| compound | functional | remark | exchange diffusion barrier with a surface atom [eV] |
|---|---|---|---|
| a single Co adatom on Al(111) with Ru in a quarter of its top layer | RPBE | not checked against measurements; the adatom is metastable, as it's lower once it enters or rearranges the surface; functionals disagree on its spin; the added element's arrangement is assumed | 0.139 |
| a single Rh adatom on two layers of pseudomorphic Rh on Cu(111) | GGA-PBEsol | not checked against measurements; a lower route may have been missed; the adatom is partly embedded, or the surface buckles under it; the added element's arrangement is assumed | 0.897 |
| isolated Cu adatom on Ta(110) with 25% Sb in the top layer | RPBE | not checked against measurements; the adatom is metastable, as it's lower once it enters or rearranges the surface; probably depends on the cell's size; the added element's arrangement is assumed | 0.668 |